DFT results

We ran DD-PBE0 on HSE06 geometries on Fe on Ga's site next to Li on Ga's site in wurtzite GaN [P63mc] (charge -1, spin 3, about Cs symmetry, nucleus: Ga with 4 N at 1.94 to 1.95 Å, 3.21 Å from the atom with the most spin, mean of 2 alike) (remark: a state with opposed spins is lower; not HSE06's ground state) and found that its CQ(⁶⁹Ga) is -2.13 MHz and its net unpaired spin inside the atomic Voronoi polyhedron is 0.009 electrons.

We ran r2SCAN on HSE06 geometries on the nitrogen–germanium complex (N_O–Ge_Ga) in beta-Ga2O3 (charge +1, spin 1/2, on the Ga site with 4 O at a mean 1.84 Å and the O site with 3 Ga at a mean 1.87 Å, about C1 symmetry, nucleus: Ga with 5 O at 1.94 to 2.09 Å and 1 N at 2.01 Å, 2.01 Å from the atom with the most spin) and found that its CQ(⁶⁹Ga) is 15.0 MHz and its net unpaired spin inside the atomic Voronoi polyhedron is -0.007 electrons.